DFT results

At the MACE-MPA-0 (machine-learned potential) level, Ge1 Sb2 Se4 Sn1 Te1 (Cm) shows a formation enthalpy of -0.2 eV/atom.
At the MACE-MPA-0 (machine-learned potential) level, a Bi_{Sn} center (site 2 of 2) in O3 Pb1 Sn2 (P2₁/m) (substitution level 1/8) (remark: doubtful: it includes the strain energy of another functional's geometry) shows a substitutional energy of 1.0 eV.
According to optB86b-vdW, a (100) film of NbAsP (about 8 Å thick (on the ordered crystal's own axes)) has a WF of 3.9 eV.
At the r2SCAN meta-GGA level, Ga1 Li1 Mg2 (Fm3̄m) shows a calculated band-gap energy of 0.0 eV.
At the GGA-PBE level, W3MoSi8 (Cmmm) (remark: without LO-TO splitting) shows an ω_max(Γ) of 433 cm⁻¹.
At the GGA-PBEsol level, Cd5 Hg1 S6 (Pm) shows a volume of 25 Å^3/atom.
At the GGA-PBEsol level, a Hf_{Ti} center (site 1 of 3) in Mo1 N2 Ti1 (P6̄) (doped with 11.1% hafnium) shows a N(E) within ~0.4 eV of EF of 0.193 states/eV per atom.
According to GGA-PBEsol, the Ru2 Ta1 Ti1(110) surface (Fm3̄m) (thickness t = 4.4 Å) has a surface energy per unit area of 2.4 J/m².
According to GGA-PBE, the wurtzite indium monophosphide(101̄0) surface (thickness t = 14.5 Å) has an ionization potential (IP) of 5.1 eV. In the lab, InP (F-43m) shows an ionisation energy of 5.75 eV.
According to r2SCAN meta-GGA, a neutral Va_{Bi} center (next to 2 Se and 4 Te) in Bi2 Sb2 Se1 Te5 (P1) (pure-element reservoirs, 30-atom supercell) has a ΔEf of 2.0 eV.
At the GGA-PBEsol level, an I_{S} center (next to 1 Pt and 2 Zr) in a sheet of Pt1 S2 Se2 Zr1 (doped with 12.5% iodine) (remark: doubtful) shows an ionization potential (IP) of 5.4 eV.
At the PBE+D3(BJ) level, a P_{Se} center (next to 2 Mo and 1 W) in Mo1 S3 Se1 W1 (Pm) (substitution level 1/4) shows a substitutional energy of 1.3 eV.
At the MS2 level, a Ba_{Rb} center in rubidium chloride (Cmmm) (-1.2% equibiaxial strain parallel to (110), Ba doping level 25%) (remark: doubtful) shows a total spin moment ms of the cell of 0.966 μ_B.
At the GGA-PBEsol level, Al substituting for Sn (site 1 of 9) in Sn9Si (R3m) (11.1% Al) shows a cell length a of 4.470 Å, a lattice parameter c of 55.59 Å, a ⟨d⟩ from the doped site to its 4 NNs of 2.637 Å and a relative variation of the volume per atom of -3.682 %.
According to r2SCAN meta-GGA, a N_{C} center in Al1 C1 Nb1 W1 (P6̄m2) (substitution level 1/8) (remark: doubtful: it includes the strain energy of another functional's geometry) has a substitutional energy of -0.2 eV.
According to PET-OMat-S (machine-learned potential), NbW3Se2S2Te4 (Pm) (remark: doubtful: it includes the strain energy of another functional's geometry) has a formation enthalpy of -0.4 eV/atom.
At the rSCAN level, the tetragonal hafnium(IV) oxide(100) surface (thickness t = 10.7 Å) (remark: doubtful: it includes the strain energy of another functional's geometry) shows a surface energy per unit area of 1.4 J/m².
At the GGA-PBE level, MgSiO3 (R32) (remark: doubtful) shows a hole eff. mass (directional harmonic avg.) of 2.646 m0.
At the HSE06 hybrid DFT level, the (111) surface of vacancy-ordered double perovskite cesium hexachlorotellurate(IV) (thickness t = 12.5 Å) shows a CBM depth below vacuum of 3.1 eV.
At the DFT-LDA level, Mo3CP2 (R32) shows a N(E) within ~0.4 eV of EF of 0.430 states/eV per atom.
According to GGA-PBEsol, the Mo1 W1(100) surface (C2/m) (thickness t = 8.9 Å) has a surface energy per unit area of 3.3 J/m².
According to GGA-PBE, a (110) film of ruthenium monoaluminide (around 8 angstroms thick, outermost aluminum swapped out for tantalum) has a WF of 4.9 eV.
According to GGA-PBEsol, lead zirconate titanate 50/50 (I4mm) has a cell length a of 5.669 Å and a lattice parameter c of 8.297 Å.
According to GGA-PBEsol, a neutral Va_{N} center (next to 4 Sc and 2 Y) in In1 N8 Sc4 Y3 (Pmmm) (cell size N_atoms = 32) has an average displacement of first-nearest-neighbor atoms away from the defect site of 0.085 Å and a maximum change in position of a host atom of 0.119 Å.